Simulation summary

compound, symmetry, method, result
rhombohedral NaSr3RuO6, "R-3c, No. 167", r2SCAN shifted to the HSE06 gap, refractive index in the long-wavelength limit 2.10; optical permittivity ε_opt 4.39; 589 nm refractive index 2.22; long-wavelength birefringence 0.006; 589 nm birefringence 0.006; Abbe coefficient 9.0
triclinic K2NiPd3F12, "P1, No. 1", r2SCAN+U shifted to the HSE06 gap, refractive index in the long-wavelength limit 1.78; optical permittivity ε_opt 3.16; 589 nm refractive index 1.96; long-wavelength birefringence 0.358; 589 nm birefringence 0.660; threshold energy for direct absorption of 1 per micrometer 2.45 eV
Tl2HgSiF6, C2/m, r2SCAN shifted to the HSE06 gap, refractive index in the long-wavelength limit 1.89; optical permittivity ε_opt 3.56; 589 nm refractive index 1.96; long-wavelength birefringence 0.147; 589 nm birefringence 0.198; Abbe coefficient 16
orthorhombic SnCO3, "Pnma, No. 62", r2SCAN+rVV10 shifted to the HSE06 gap, refractive index in the long-wavelength limit 1.95; optical permittivity ε_opt 3.81; 589 nm refractive index 2.01; long-wavelength birefringence 0.272; 589 nm birefringence 0.300; Abbe coefficient 24
trigonal KMgIrH6, "P312, No. 149", r2SCAN shifted to the HSE06 gap, refractive index in the long-wavelength limit 1.81; optical permittivity ε_opt 3.28; 589 nm refractive index 1.85; long-wavelength birefringence 0.056; 589 nm birefringence 0.064; Abbe coefficient 31
Ag3Mn(IO3)6, P-1, r2SCAN shifted to the HSE06 gap, refractive index in the long-wavelength limit 2.13; optical permittivity ε_opt 4.53; 589 nm refractive index 2.22; long-wavelength birefringence 0.160; 589 nm birefringence 0.225; threshold energy for direct absorption of 1 per micrometer 2.59 eV
monoclinic PbHS, "P21/c, No. 14", r2SCAN+rVV10 shifted to the HSE06 gap, refractive index in the long-wavelength limit 2.76; optical permittivity ε_opt 7.63; 589 nm refractive index 3.20; long-wavelength birefringence 0.556; 589 nm birefringence 0.946; threshold energy for direct absorption of 1 per micrometer 2.42 eV
orthorhombic Mo2SBr2, "Cmcm, No. 63", r2SCAN+rVV10 shifted to the HSE06 gap, refractive index in the long-wavelength limit 3.04; optical permittivity ε_opt 9.26; 589 nm refractive index 3.50; long-wavelength birefringence 0.432; 589 nm birefringence 0.855; threshold energy for direct absorption of 1 per micrometer 1.79 eV
monoclinic C10H21Br2N3, "P21, No. 4", r2SCAN+rVV10 shifted to the HSE06 gap, refractive index in the long-wavelength limit 1.64; optical permittivity ε_opt 2.71; 589 nm refractive index 1.67; long-wavelength birefringence 0.069; 589 nm birefringence 0.074; Abbe coefficient 42
monoclinic Bi2ZnF8, "C2/m, No. 12", r2SCAN shifted to the HSE06 gap+SOC, refractive index in the long-wavelength limit 1.66; optical permittivity ε_opt 2.77; 589 nm refractive index 1.70; long-wavelength birefringence 0.027; 589 nm birefringence 0.026; Abbe coefficient 30
triclinic C28H24Cd2N6O12, "P-1, No. 2", r2SCAN+rVV10 shifted to the HSE06 gap, refractive index in the long-wavelength limit 1.85; optical permittivity ε_opt 3.41; 589 nm refractive index 1.92; long-wavelength birefringence 0.516; 589 nm birefringence 0.615; Abbe coefficient 15
trigonal Lu2CI2, "P-3m1, No. 164", r2SCAN+rVV10 shifted to the HSE06 gap, refractive index in the long-wavelength limit 2.79; optical permittivity ε_opt 7.76; 589 nm refractive index 2.98; long-wavelength birefringence 0.273; 589 nm birefringence 0.160; threshold energy for direct absorption of 1 per micrometer 1.79 eV